Calculated properties

When a Cd dopant on a Sn site (CdSn) in Mn3Sn (P63/mmc, hexagonal) (substitution level 1/6) is calculated with PBEsol, the near-Fermi-level density of states (DOS, window half-width ≈ 0.4 eV) is 1.353 states/eV per atom, the spin polarization near the Fermi level is 37.31 %, the net spin magnetization integrated over the cell is 28.43 Bohr magnetons and the maximum atom-resolved spin moment is 1.621 Bohr magnetons.

We ran SevenNet-l3i5 (machine-learned potential) on HfZr2TiS2O6 (C2, monoclinic) (remark: doubtful: the cell and its end members may not have kept one structure) and found that its mixing energy relative to HfZr2TiO8 and HfZr2TiS8 in the C222 structure is 191.2 meV atom⁻¹.

We ran r2SCAN on Ba3SrAu6 (Amm2, orthorhombic) and found that its density ρ is 9.297 g/cm^3, its mean nearest-neighbour distance is 3.032 Å, its a is 4.725 Å, its unit-cell edge length b is 4.261 Å, its lattice constant c is 29.83 Å and its average distance from Ba to its 7 nearest neighbors is 3.386 Å.

When Nb4C5 (I4/m, tetragonal) is calculated with mBEEF (remark: doubtful: it includes the strain energy of another functional's geometry), the heat of formation is -0.06 eV atom⁻¹.

We ran rev-vdW-DF2 on an isolated sheet of RhPoAt (C2/m, monoclinic) (2 layers thick) and found that its electron affinity is 4.05 eV.

We ran SevenNet-l3i5 (machine-learned potential) on a Zn dopant on a Sn site (ZnSn) (4-fold site) in La2Pd4Sn3Ge (C222, orthorhombic) (substitution level 1/9) and found that its substitution energy E_sub is 0.19 eV.

When an Ag dopant on a Pt site (AgPt) in Y2Pt2Sn (P4/mbm, tetragonal) (substitution level 1/12) is calculated with HSE06, the substitution energy E_sub is 1.77 eV.

We ran r2SCAN on a neutral Y vacancy (next to 1 Ag, 12 Ni and 3 Y) in Y3Ni8Ag (Cm) (36-atom cell) and found that its near-Fermi-level density of states (DOS, window half-width ≈ 0.4 eV) is 0.890 states/eV per atom.

We ran PBEsol on HfZrCoSi2 (C2/m) and found that its near-Fermi-level density of states (DOS, window half-width ≈ 0.4 eV) is 0.614 states/eV per atom.

When a (1 0 0) slab of HgSe (Pmmn, orthorhombic) (d_slab = 4.3 Å) is calculated with HISS+SOC, the theoretical direct band gap is 2.394 eV. Measurements on bulk HgSe (F-43m) find a band gap of 0.0 eV (zero-gap material).

When a Ge dopant on a S site (GeS) in SnS2 (I41/amd, tetragonal) (substitution level 1/16) is calculated with PBEsol (remark: doubtful), the net spin magnetization integrated over the cell is 0.111 Bohr magnetons and the maximum atom-resolved spin moment is 0.030 Bohr magnetons.

We ran MACE-MPA-0 (machine-learned potential) on a neutral N vacancy (VN) (site 3 of 3) in Ti2W3C2N3 (P3m1, trigonal) (vs. pure elements, 40 atoms/cell) and found that its E_form is 2.84 eV.